- HfZr in P-6m2: Eliashberg theory (on r2SCAN's linear response, with PBEsol's spin-orbit correction) electronic heat capacity coefficient calculated with r2SCAN, after any correction for spin-orbit interaction 4.56 mJ/(mol K²), r2SCAN superconducting critical temperature from the anisotropic Eliashberg equations with any spin–orbit coupling (SOC) correction applied 1.0 K, electron-phonon coupling strength 0.48, isotropic Eliashberg T_c 0.7 K, defect-free London length λ_L calculated with r2SCAN, including the spin-orbit correction if any 63 nm, ξ_clean (r²SCAN, incl. spin-orbit coupling correction, if any) 588 nm
- Sc3MgRu2 in P4/mmm: r2SCAN with the coupling to phonons electronic heat capacity coefficient calculated with r2SCAN, after any correction for spin-orbit interaction 9.90 mJ/(mol K²)
- NbPt2 in Immm: Eliashberg theory (on r2SCAN's linear response, with PBEsol's spin-orbit correction) electronic heat capacity coefficient calculated with r2SCAN, after any correction for spin-orbit interaction 5.42 mJ/(mol K²), r2SCAN superconducting critical temperature from the anisotropic Eliashberg equations with any spin–orbit coupling (SOC) correction applied 0.8 K, electron-phonon coupling strength 0.44, superconducting critical temperature T_c (isotropic Migdal–Eliashberg, r2SCAN, with any spin–orbit coupling correction) 0.6 K, defect-free London length λ_L calculated with r2SCAN, including the spin-orbit correction if any 39 nm, ξ_clean (r²SCAN, incl. spin-orbit coupling correction, if any) 1021 nm
- Sc8C2N3 in C2/m: r2SCAN with the coupling to phonons electronic heat capacity coefficient calculated with r2SCAN, after any correction for spin-orbit interaction 11.24 mJ/(mol K²)
- Pd6Ag2S in Fm-3m: r2SCAN with the coupling to phonons electronic heat capacity coefficient calculated with r2SCAN, after any correction for spin-orbit interaction 8.98 mJ/(mol K²)
- Ti4SiN2 in Cmcm: r2SCAN with the coupling to phonons electronic heat capacity coefficient calculated with r2SCAN, after any correction for spin-orbit interaction 11.50 mJ/(mol K²)
- Ti2CSb in P63/mmc: Eliashberg theory (on r2SCAN's linear response, with PBEsol's spin-orbit correction) electronic heat capacity coefficient calculated with r2SCAN, after any correction for spin-orbit interaction 9.59 mJ/(mol K²), r2SCAN superconducting critical temperature from the anisotropic Eliashberg equations with any spin–orbit coupling (SOC) correction applied 2.9 K, electron-phonon coupling strength 0.56, superconducting critical temperature T_c (isotropic Migdal–Eliashberg, r2SCAN, with any spin–orbit coupling correction) 2.4 K, defect-free London length λ_L calculated with r2SCAN, including the spin-orbit correction if any 51 nm, ξ_clean (r²SCAN, incl. spin-orbit coupling correction, if any) 163 nm
- BaSrZn in P4/nmm: r2SCAN with the coupling to phonons electronic heat capacity coefficient calculated with r2SCAN, after any correction for spin-orbit interaction 8.87 mJ/(mol K²)